First-principles data

At the DLPNO-CCSD(T)/CBS//B3LYP-D4 plus ωB97M-V/SMD solvation level, the aqueous cleavage of the Si-Cl bond of Si(OSiH3)(OH)2-Cl (a cluster model of SiO2 with leftover Cl) by water (alternative associative route rather than the lowest found, in neat water with 3 additional explicit waters) (remark: this method missed its lab check) shows a Gibbs energy barrier at 25 °C (largest rise from the reactants or any minimum reached first) of 45.6 kJ/mol.

At the ωB97M-V/C-PCM//B3LYP-D4 level, the aqueous cleavage of the Si-N bond of SiF3-NHSiH3 (a cluster model of silicon nitride) by water (helped by NH4⁺) (3 further explicit waters, etchant at 1 mol/L, associative path) (remark: this method missed its lab check; ωB97M-V's Si-N barriers are far below those from measured etch rates) shows a Gibbs energy barrier at 25 °C (largest rise from the reactants or any minimum reached first) of 45.3 kJ/mol and a log10 of the Eyring rate per bond in s⁻¹ (25 °C, 1 mol/L of etchant) of 4.9.

At the ωB97M-V/SMD//B3LYP-D4 level, the aqueous oxidation of the Si-Ge bond of SiH2F-GeH3 (a cluster model of SiGe) by peracetic acid (3 further explicit waters, etchant at 1 mol/L, multistep oxidation) (remark: this method missed its lab check; ωB97M-V's barriers for Ge and SiGe are far above those from measured etch rates) shows a Gibbs energy barrier at 25 °C (largest rise from the reactants or any minimum reached first) of 73.2 kJ/mol, a log10 of the Eyring rate per bond in s⁻¹ (25 °C, 1 mol/L of etchant) of 0.0 and a log10 of the second-order Eyring rate constant per bond in L mol⁻¹ s⁻¹ (25 °C, dilute limit) of 0.0.

According to ωB97M-V/C-PCM//B3LYP-D4, the aqueous oxidation of the Si-Si bond of SiH2(OH)-SiH2CH3 (a cluster model of carbon-doped silicon) by H2O2 (1 M etchant plus 3 more explicit water molecules, one-step oxidation channel, not the lowest channel identified) (remark: this method missed its lab check) has a Gibbs energy barrier at 25 °C (largest rise from the reactants or any minimum reached first) of 124.1 kJ/mol.